Simulation summary

crystal; symmetry; theory; remark; formation energy [eV atom⁻¹]
rhombohedral LiCNS; R3m; DFT-LDA; -; -0.39
trigonal YGa2Ge2; P-3m1; HSE06 hybrid DFT; doubtful: it includes the strain energy of another functional's geometry; -0.40
cubic Ti3Rh; Pm-3n; DFT-LDA; -; -0.46
rhombohedral ScBi3S6; R-3; DFT-LDA; -; -0.78
orthorhombic Ti6HfV2In3; Cmmm; PET-OMat-S (machine-learned potential); -; -0.08
monoclinic ordered Mg0.5Cd0.5Se0.75Te0.25; Cm; r2SCAN+SOC; -; -0.93
tetragonal TiPdAl5; P4/mmm; DFT (PBEsol); -; -0.45
Ga2Al2BAs5; R3m; DFT (PBEsol); -; -0.18
tetragonal TiWCu; P4/nmm; HSE06 hybrid DFT; doubtful: it includes the strain energy of another functional's geometry; -0.11
tetragonal W2VMo3Cr2; I4mm; r2SCAN meta-GGA; -; 0.05
VPd; P4/mmm; HSE06 hybrid DFT; doubtful: it includes the strain energy of another functional's geometry; -0.23
cubic Rb3SeF; Pm-3m; SevenNet-l3i5 (machine-learned potential); -; -1.66
tetragonal BaP2; I41/amd; r2SCAN meta-GGA; -; -0.86
rhombohedral WNi4; R-3m; DFT (PBEsol); -; 0.17
cubic HfTiMoPd; F-43m; PET-OMat-S (machine-learned potential); -; -0.38
trigonal ordered Ge0.5SiSn0.5C; P3m1; RPA@PBEsol; doubtful: it includes the strain energy of another functional's geometry; 0.43
cubic VRh; Pm-3m; MS-B86bl; -; -0.29
monoclinic CaTiF5; C2/c; SevenNet-0+D3(BJ) (machine-learned potential); -; -3.55
TaNb2Mo5; I4/mmm; PET-OMat-S (machine-learned potential); -; -0.11
cubic La3Al; Pm-3m; HSE06 hybrid DFT; doubtful: it includes the strain energy of another functional's geometry; -0.20
cubic Ge3P4; P-43m; r2SCAN meta-GGA; -; 0.03
trigonal ReVS3Se; P3m1; r2SCAN+rVV10; -; -0.71
monoclinic ordered Zn0.5Cd0.5HOF; Pm; PBEsol+D3(BJ); doubtful: it includes the strain energy of another functional's geometry; -1.59
monoclinic Tl2SnMg2Te4; C2/m; PET-OMAD-S (machine-learned potential); -; -0.49
trigonal In2Al2PN3; P3m1; DFT (PBEsol); -; -0.37
rhombohedral MgRh5; R32; vdW-DF-cx; -; -0.10
monoclinic TaWV2C4; P2/m; r2SCAN meta-GGA; -; -0.43
orthorhombic Zn2HgSe3; I212121; OFR2; -; -0.44
Ca2Au2AsBi; P3m1; PET-MAD-S 1.6 (machine-learned potential); -; -0.83
rhombohedral TiSiC2; R3m; r2SCAN-L; -; -0.20
orthorhombic HfRuVN3; Imm2; TM; doubtful: a missing or small moment may come from starting with too little spin, or none; -0.79
monoclinic LiAgO2; C2/m; r2SCAN meta-GGA; -; -0.91